Calculated properties

silicon (100) surface in the 2×1 reconstruction with one fluorine atom at each end of every dimer, etch step (*Si)2(*SiF)SiF + MeOH(g) → (*Si)2(*SiF)Si(OCH3) + HF(g) (MeOH replacing F), 1.18 nm² cell
functional: rev-vdW-DF2//r²SCAN+rVV10
remark: r2SCAN+rVV10 missed its lab check on barriers
energy barrier from the adsorbed reactants to the transition state: 0.71 eV
E(TS) − E(separated reactants): 0.20 eV
reverse barrier from the adsorbed products: 0.64 eV
maximum energy increase from any state to any later state along the reaction path, counting desorption: 0.71 eV

dried amorphous SiO2, with strained, exposed Si and 1.4 free OH per nm², reaction PCl3 → PCl2* + Cl* (opening one of the surface's Si-O bonds), 1.45 nm² cell
functional: optB88-vdW//r²SCAN+rVV10
remark: r2SCAN+rVV10 missed its lab check on barriers; one patch of a glass that a learned potential made; the slab has a lower form
Ea from the adsorbed state: 0.61 eV
apparent barrier (transition state vs. separated reactants): -0.15 eV

amorphous Si3N4 with 4.3 F and 4.3 NH per nm², reaction BuSH → SBu* + H* (by S-H scission, opening one of the surface's Si-N bonds; BuSH = butanethiol), 1.16 nm² cell
functional: HSE06-D3(BJ)//r²SCAN+rVV10
remark: r2SCAN+rVV10 missed its lab check on barriers; its edge-sharing tetrahedra may be unusually reactive; one patch of a glass that a learned potential made; the slab has a lower form
Ea from the adsorbed state: 1.02 eV
apparent barrier (transition state vs. separated reactants): 0.22 eV

amorphous HfO2 with 6.7 OH per nm², reaction O-H* + HfCl4 → O-HfCl3* + HCl (first ligand exchange), 1.19 nm² cell
functional: RPBE//r²SCAN+rVV10
remark: r2SCAN+rVV10 missed its lab check on barriers; one patch of a glass that a learned potential made
activation barrier from the adsorbed state: 0.94 eV
apparent activation energy (TS relative to the separated reactants): -0.01 eV
reverse barrier from the adsorbed products: 0.29 eV
energetic span δE, max(Ej − Ei) with state j after state i, desorption included: 0.94 eV

a-Si2N2O with coverages of 1.7 nm⁻² for NH2, 3.4 nm⁻² for OH and 3.4 nm⁻² for NH, etch step (*NH)2(*O)SiF + HF(g) + NH3(g) → (*NH)(*O)SiF2 + *NH2 + NH3(g) (HF breaking the Si-N back bond, with NH3 as the proton's relay), at the Si that starts bonded to F at 1.59, O at 1.64, N at 1.69 and N at 1.71 Å, whose 1.71 Å bond breaks, 1.18 nm² cell
functional: RPBE//r²SCAN+rVV10
remark: r2SCAN+rVV10 missed its lab check on barriers; its edge-sharing tetrahedra may be unusually reactive; one patch of a glass that a learned potential made; one site of one small amorphous model; the surface is metastable, as it has a lower form
energy barrier from the adsorbed reactants to the transition state: 0.67 eV
E(TS) − E(separated reactants): -0.05 eV
reverse barrier from the adsorbed products: 0.78 eV
maximum energy increase from any state to any later state along the reaction path, counting desorption: 0.67 eV

a-Ta2O5 (4.7 OH/nm²), reaction O-H* + Ru(EtCp)(NC4H4) → O-Ru(NC4H4)* + EtCpH (Ru(EtCp)(NC4H4) = (ethylcyclopentadienyl)(pyrrolyl)ruthenium), 1.27 nm² cell
functional: HSE06-D3(BJ)//r²SCAN+rVV10
remark: r2SCAN+rVV10 missed its lab check on barriers; one patch of a glass that a learned potential made; the slab has a lower form
Ea from the adsorbed state: 2.42 eV
apparent barrier (transition state vs. separated reactants): 0.25 eV

hydroxylated β-Ga2O3(010) with 5.8 terminal and 5.8 bridging OH/nm², reaction O-H* + AlMe2(OiPr) → O-AlMe(OiPr)* + CH4 (first ligand exchange), 1.37 nm² cell
functional: RPBE//r²SCAN+rVV10
remark: r2SCAN+rVV10 missed its lab check on barriers
activation barrier from the adsorbed state: 0.64 eV
apparent activation energy (TS relative to the separated reactants): 0.18 eV
reverse barrier from the adsorbed products: 2.20 eV

amorphous InGaZnO4 with 6.9 OH per nm², etch step HCl(g) → Cl (on 1 Ga) + H (on 1 O) (HCl splitting its H-Cl bond, starting over Zn and O), 1.16 nm² cell
functional: r²SCAN+rVV10
remark: not checked against measurements; no saddle was found; one patch of a glass that a learned potential made; the surface is metastable, as it has a lower form
barrier height measured from the initial state of the reaction path: 0.00 eV

otherwise bare In0.5Ga0.5P(110), reaction CH3* + H* → CH4(g) (recombinative desorption) at two bonded surface atoms (Ga-CH3 and P-H), 1.36 nm² cell
functional: ωB97M-V//r²SCAN+rVV10
remark: r2SCAN+rVV10 missed its lab check on barriers; a higher saddle may lie on the way; one random arrangement of the alloy
Ea: 2.02 eV
reverse barrier from the adsorbed products: 2.11 eV

Si0.5Ge0.5(100)-(2×1):H (1 H per dimer atom), reaction Ge-H* + SiH4 → Ge-SiH3* + H2, 1.22 nm² cell
functional: optB88-vdW//r²SCAN+rVV10
remark: r2SCAN+rVV10 missed its lab check on barriers; one random arrangement of the alloy
Ea from the adsorbed state: 1.84 eV
apparent barrier (transition state vs. separated reactants): 1.57 eV

Cu2O(100) with 5.6×10¹⁴ cm⁻² bridging OH (copper native oxide model), reaction O-H* + Ru(cymene)(chd) → O-Ru(chd)(cymene·H)* (Ru(cymene)(chd) = (1,3-cyclohexadiene)(p-cymene)ruthenium), 1.43 nm² cell
functional: rev-vdW-DF2//r²SCAN+rVV10
remark: r2SCAN+rVV10 missed its lab check on barriers; a lower path may exist; crowded by its periodic images
Ea from the adsorbed state: 1.86 eV

Cl-terminated Ge(001)-(2×1) except at the reaction site, reaction Si3H8(g) → Si2H5* + SiH3* (dissociative adsorption) at the two atoms of one dimer (bare Ge and bare Ge), 2.56 nm² cell
functional: rev-vdW-DF2//r²SCAN+rVV10
remark: r2SCAN+rVV10 missed its lab check on barriers; one fragment hasn't reached its own site
activation barrier from the adsorbed state: 0.34 eV
apparent activation energy (TS relative to the separated reactants): -0.47 eV
overall energy barrier (largest rise from any state to a later one): 0.34 eV

fluorinated anatase TiO2(101), with 5.2 terminal F and 5.2 bridging F per nm², etch step *TiF2 + *O + HF(g) + H2O(g) → *TiF2-F + *O-H + H2O(g) (HF splitting its H-F bond over TiF2 and O, with H2O as the proton's relay), 1.16 nm² cell
functional: HSE06-D3(BJ)//r²SCAN+rVV10
remark: not checked against measurements; a higher saddle may lie on the way; the saddle covers only a later part of the step
intrinsic activation energy (relative to the adsorbed reactant): 0.76 eV
energy of the transition state relative to the isolated reactants: 0.09 eV
highest overall barrier between any state and a later state, with the desorption step counted: 1.42 eV

fluorinated α-Al2O3(0001), with 10.2 F per nm², ligand transfer F* + SiCl2(CH3)2 → Cl* + SiFCl(CH3)2, which hands Cl to a top Al atom (originally bonded to 2 O and 2 F), 1.37 nm² cell
functional: HSE06-D3(BJ)//r²SCAN+rVV10
remark: r2SCAN+rVV10 missed its lab check on barriers; the starting site has a lower form
intrinsic activation energy (relative to the adsorbed reactant): 0.53 eV
energy of the transition state relative to the isolated reactants: -0.18 eV
reverse barrier from the adsorbed products: 0.57 eV
highest overall barrier between any state and a later state, with the desorption step counted: 0.53 eV

4H-SiC (0001) surface with the remaining sites H-covered, reaction H2(g) + Cl* → H* + HCl(g) (exchange with a surface group; the two bonds swap partners) at a surface Si atom, a neighbouring Si bears H, 0.98 nm² cell
functional: ωB97M-V//r²SCAN+rVV10
remark: not checked against measurements
activation barrier from the adsorbed state: 2.82 eV
apparent activation energy (TS relative to the separated reactants): 2.77 eV
reverse barrier from the adsorbed products: 1.89 eV

bare (110) face of molybdenum, reaction SiMe3(OMe) → SiMe3* + OMe* (SiMe3(OMe) = methoxytrimethylsilane), 1.12 nm² cell
functional: RPBE//r²SCAN+rVV10
remark: r2SCAN+rVV10 missed its lab check on barriers
Ea from the adsorbed state: 0.78 eV
apparent barrier (transition state vs. separated reactants): 1.18 eV

H/O/TiN(111) with a full O layer on the next-layer N sites and an H:O ratio of 1:3, H sitting on O, reaction O-H* + hexyne → O-(hexyne·H)* (hexyne = 3-hexyne), 0.93 nm² cell
functional: RPBE//r²SCAN+rVV10
remark: r2SCAN+rVV10 missed its lab check on barriers; a higher saddle may lie on the way; its electronic state is in doubt
Ea from the adsorbed state: 0.92 eV
apparent barrier (transition state vs. separated reactants): 1.01 eV

W(110) with a terrace I coverage of 0.9 nm⁻², etch step *WI2 + *I → WI3(g) (the W is an adatom, and takes I from the terrace), 1.13 nm² cell
functional: RPBE//r²SCAN+rVV10
remark: not checked against measurements; other bonds change too
Ea: 0.68 eV
reverse barrier from the adsorbed products: 0.64 eV

borophosphosilicate glass with three B and two P to 14 Si (modelled as Si28B6P4O75), reaction P=O + NH3 → P(NH2)-OH of one molecule with one P=O bond, mean over 3 typical bonds
functional: r²SCAN on r²SCAN+rVV10 geometries
remark: barely checked against measurements; the glass is a bond-switching model; probably about 0.2 eV too low, to judge by coupled cluster on molecules; at some sites it includes the molecule's move from another atom, where it may react more easily
barrier to reaction from the molecule's energetically most favourable state beside the bond: 1.45 eV

monolayer MoS2, etch step Cl2(g) → Cl (held as an anion, near the surface but with no covalent bond to it) + Cl (on 1 S) (Cl2 breaking its Cl-Cl bond), 1.40 nm² cell
functional: RPBE//r²SCAN+rVV10
remark: not checked against measurements; a lower path may exist
intrinsic activation energy (relative to the adsorbed reactant): 1.64 eV
energy of the transition state relative to the isolated reactants: 1.67 eV
energy barrier for the back reaction: 0.20 eV
overall barrier (largest rise from any state to a later one): 1.67 eV

bare (0001) face of ruthenium, reaction Hthd → thd* + H* (by O-H scission; Hthd = 2,2,6,6-tetramethyl-3,5-heptanedione (enol)), 1.57 nm² cell
functional: RPBE//r²SCAN+rVV10
remark: r2SCAN+rVV10 missed its lab check on barriers
Ea from the adsorbed state: 0.72 eV
apparent barrier (transition state vs. separated reactants): 1.89 eV

bare (111) face of copper, reaction BuSH → SBu* + H* (by S-H scission; BuSH = butanethiol), 0.88 nm² cell
functional: rev-vdW-DF2//r²SCAN+rVV10
remark: r2SCAN+rVV10 missed its lab check on barriers
Ea from the adsorbed state: 0.47 eV
apparent barrier (transition state vs. separated reactants): -0.43 eV

Si(001) 2×1 surface, H-terminated away from the reaction site, with one Sb atom immediately beneath the site, reaction SiHCl3(g) → SiHCl2* + Cl* (dissociative adsorption) at the two atoms of one dimer (bare Si and bare Si), 2.36 nm² cell
functional: r²SCAN+rVV10
remark: this method missed its lab check on barriers; a lower path may exist
activation barrier from the adsorbed state: 0.31 eV
apparent activation energy (TS relative to the separated reactants): -0.06 eV
activation energy for the back reaction: 1.45 eV
overall energy barrier (largest rise from any state to a later one): 0.31 eV